First-principles data

[transition-state theory on r2SCAN+rVV10 (no better than guessing on published processes)] bare Ru(0001) as against amorphous HfO2 with 6.7 × 10¹⁴ OH/cm², initial uptake of (cyclopentadienyl)tris(dimethylamido)hafnium after the inhibitor butanoic acid (100 Pa; a layer with a one-molecule gap in each cell wherever it stays), under 10 Pa of precursor (remark: this method missed its lab check on sticking probabilities; first steps on ideal surfaces, not a film's selectivity; one patch of a glass that a learned potential made; this approach missed its lab check on selectivity; uptake on HfO2 is rough; uptake on Ru(0001) may be too low): log10[uptake rate on Ru(0001) / uptake rate on HfO2] at 150 °C = -41.4, log10[uptake rate on Ru(0001) / uptake rate on HfO2] at 250 °C = -33.9